Computed values

We ran r²SCAN on CaAgGe₂ (Pnma) and found that its modulus of elasticity in shear is 29 GPa and its elastic modulus is 75 GPa.

When Ca₆Zn₂In (P6̄2m) is calculated with r2SCAN+rVV10, the modulus of elasticity in shear is 15 GPa and the elastic modulus is 37 GPa.

When Ti₄SnSi₃ (P2₁/m) is calculated with r²SCAN, the modulus of elasticity in shear is 78 GPa and the elastic modulus is 196 GPa.

We ran r2SCAN+D4 on AlSiTe (R3̄m) and found that its modulus of elasticity in shear is 21 GPa and its elastic modulus is 51 GPa.

We ran r²SCAN on Sr₃MoN₄ (C2/c) and found that its modulus of elasticity in shear is 30 GPa and its elastic modulus is 79 GPa.

When K₃Ca₂Cl₇ (Cmc2₁) is calculated with r²SCAN, the modulus of elasticity in shear is 8.9 GPa and the elastic modulus is 23.5 GPa.

When Gd₃Al₅O₁₂ garnet is calculated with r²SCAN, the modulus of elasticity in shear is 109 GPa and the elastic modulus is 273 GPa.

When Li₂ZrF₆ (P3̄1m) is calculated with r2SCAN+D4, the modulus of elasticity in shear is 42 GPa and the elastic modulus is 105 GPa.

We ran r2SCAN+rVV10 on Mg₃MnTe₄ (P3̄m1) and found that its modulus of elasticity in shear is 25 GPa and its elastic modulus is 65 GPa.

We ran r2SCAN+rVV10 on ZrSnO₄ (P2/c) and found that its modulus of elasticity in shear is 77 GPa and its elastic modulus is 202 GPa.

We ran r²SCAN on BeSiAsP (Cc) and found that its modulus of elasticity in shear is 70 GPa and its elastic modulus is 167 GPa.

When BaAs₂ (Pc) is calculated with r²SCAN, the modulus of elasticity in shear is 19 GPa and the elastic modulus is 46 GPa.

We ran r²SCAN on Ni₃Si₄ (R3̄m) and found that its modulus of elasticity in shear is 69 GPa and its elastic modulus is 183 GPa.

When Sc₂CoCuSn₂ (P3m1) is calculated with r2SCAN+rVV10, the modulus of elasticity in shear is 56 GPa and the elastic modulus is 138 GPa.

We ran r²SCAN on Sr2LuBiO6 (P21/c) and found that its modulus of elasticity in shear is 73 GPa and its elastic modulus is 186 GPa.

When K₅Bi₂Sb₂ (C2/m) is calculated with r²SCAN, the modulus of elasticity in shear is 9 GPa and the elastic modulus is 23 GPa.

We ran r²SCAN on Zr4TaN4 (I4/m) and found that its modulus of elasticity in shear is 143 GPa and its elastic modulus is 359 GPa.

When BaMoTeO₅F₂ (P2₁/c) is calculated with r²SCAN, the modulus of elasticity in shear is 21 GPa and the elastic modulus is 54 GPa.

We ran r²SCAN on LaMn2Si2 (I4/mmm) and found that its modulus of elasticity in shear is 68 GPa and its elastic modulus is 161 GPa.

When Ir₃Au (R3̄m) is calculated with r²SCAN, the modulus of elasticity in shear is 123 GPa and the elastic modulus is 325 GPa.

We ran r²SCAN on La₃Ge₂Cl (C2/m) and found that its modulus of elasticity in shear is 30 GPa and its elastic modulus is 76 GPa.

We ran r2SCAN+rVV10 on double perovskite Ba₂ZnMoO₆ and found that its modulus of elasticity in shear is 67 GPa and its elastic modulus is 175 GPa.

We ran r2SCAN+U on CoP₂O₇ (P2₁/c) and found that its modulus of elasticity in shear is 52 GPa and its elastic modulus is 131 GPa.

We ran r²SCAN on Pd₇Zn (Fm3̄m) and found that its modulus of elasticity in shear is 51 GPa and its elastic modulus is 139 GPa.

We ran r2SCAN+rVV10 on Cu₂MgSiSeS₃ (Pmn2₁) and found that its modulus of elasticity in shear is 28 GPa and its elastic modulus is 76 GPa.

When Ti2CuIn (I4/mmm) is calculated with r²SCAN, the modulus of elasticity in shear is 57 GPa and the elastic modulus is 148 GPa.

When ScZr₂In (I4/mmm) is calculated with r²SCAN, the modulus of elasticity in shear is 46 GPa and the elastic modulus is 117 GPa.

When ThPd₅Ag₂ (I4/mmm) is calculated with r²SCAN, the modulus of elasticity in shear is 47 GPa and the elastic modulus is 127 GPa.

We ran r2SCAN+rVV10 on ScTiSb (P4/nmm) and found that its modulus of elasticity in shear is 49 GPa and its elastic modulus is 126 GPa.

We ran r²SCAN on KPt₂Ge₂ (C2/c) and found that its modulus of elasticity in shear is 22 GPa and its elastic modulus is 61 GPa.

When Y3BiO7 (Cmcm) is calculated with r²SCAN, the modulus of elasticity in shear is 83 GPa and the elastic modulus is 212 GPa.

When Ti₈CN₃ (Cmmm) is calculated with r²SCAN, the modulus of elasticity in shear is 131 GPa and the elastic modulus is 325 GPa.